Calculated properties

* Pb2CdOsO6 (P21/c): r²SCAN worst-axis resistivity scaling figure of merit ρ0 × λ 62.8 ×10⁻¹⁶ Ω m², transport spin polarization Pt 100 %
* NaCo2CrF8 (No. 65): r2SCAN+U electron density-of-states effective mass 3.6 m₀, Nc at 300 K 1.7e+20 per cm³, splitting between the lowest CB and the next like-spin CB 0.37 eV, hole effective mass mh* 18 m₀, hole density-of-states effective mass 16 m₀, VB effective density of states at 300 K 1.6e+21 per cm³
* Zn2(PO4)F (No. 15): r²SCAN K0 134 GPa
* Fe3NiB2 (No. 42): r²SCAN average Bader volume of Fe 9.5 Å³, average Bader volume of Ni 10.0 Å³, average Bader volume of B 7.7 Å³
* Sr4Rh (No. 65): r2SCAN+rVV10 DOS at EF 0.62 per eV per atom
* La2Ir5Zn5 (No. 47): r²SCAN average volume per atom 17.3 Å³ per atom
* PdPt3In (Pnma): r²SCAN reflectance at a wavelength of 450 nm 61 %, reflectance at a wavelength of 550 nm 62 %, reflectance at a wavelength of 633 nm 62 %, reflectance at a wavelength of 650 nm 63 %
* Ba5Zn2 (No. 15): r²SCAN Vzz at the Zn nucleus 2.36 ×10²¹ V/m², ηQ(Zn) 0.72, magnitude of the Zn quadrupole coupling constant 6.97 MHz, highest nuclear quadrupole resonance frequency of zinc 1.93 MHz
* W2MnNi9 (No. 123): r²SCAN magnetization 0.59 T, spin polarization at EF 77 %
* Cs2LaGaCl6 (Fm-3m): r2SCAN+rVV10 Vzz at the Cs nucleus 0.00 ×10²¹ V/m², Vzz at the La nucleus 0.00 ×10²¹ V/m², Vzz at the Ga nucleus 0.00 ×10²¹ V/m², Vzz at the Cl nucleus 2.35 ×10²¹ V/m², ηQ(Cl) 0.00, magnitude of the Cl quadrupole coupling constant 4.65 MHz
* SrRh2(SeO3)4 (No. 10): r²SCAN Vzz at the Sr nucleus -2.62 ×10²¹ V/m², ηQ(Sr) 0.70, magnitude of the Sr quadrupole coupling constant 19.3 MHz, highest nuclear quadrupole resonance frequency of strontium 3.09 MHz
* MoPt3Zn2 (P4/mmm): r²SCAN mean net atomic charge of Mo from Bader analysis 0.93 e, mean net atomic charge of Pt from Bader analysis -0.72 e, mean net atomic charge of Zn from Bader analysis 0.61 e